Simulation summary

According to DFT-r2SCAN, W on the Al site at the Σ3 (112)[1-10] symmetric tilt grain boundary of CsCl-type RuAl (solute concentration per unit boundary area: 1.15 nm⁻²) (remark: not checked against measurements) has a segregation energy from the same sort of site in bulk RuAl (negative if bound) (most stable site) of -0.26 eV.